DFT results

| formula | space group | case | method | remark | result |
|---|---|---|---|---|---|
| Mg₃TeO₆ (magnesium orthotellurate) | R3̄ | missing O atom (VO), 18f site at (0.03, 0.2, 0.4) | r²SCAN with HSE06 band edges | further charges may be stable | (2+/+) thermodynamic transition level above the valence band edge 2.29 eV; (2+/+) thermodynamic transition level below the conduction band edge 2.81 eV; (+/0) thermodynamic transition level above the valence band edge 2.58 eV; (+/0) thermodynamic transition level below the conduction band edge 2.52 eV |
| ordered SrSe₀.₂₅S₀.₇₅ | C2/m | missing Sr atom (VSr), 4i Wyckoff site with reduced coordinates (0.37, 0, 0.13) | r²SCAN+rVV10 with HSE06 band edges | - | (-/2-) thermodynamic transition level above the valence band edge 1.09 eV; (-/2-) thermodynamic transition level below the conduction band edge 2.18 eV |
| α-alumina | - | Ti–Y complex (TiAl–YAl) | PBE0 | - | (2+/+) thermodynamic transition level above the valence band edge 0.51 eV; (+/0) thermodynamic transition level above the valence band edge 4.56 eV; (0/-) thermodynamic transition level above the valence band edge 6.42 eV; (-/2-) thermodynamic transition level above the valence band edge 8.38 eV |
| Ca3Al2P4 | C2/c | Si on Al's site | HSE06 hybrid DFT | further charges may be stable | (+/-) thermodynamic transition level above the valence band edge 1.86 eV; (+/-) thermodynamic transition level below the conduction band edge 0.07 eV |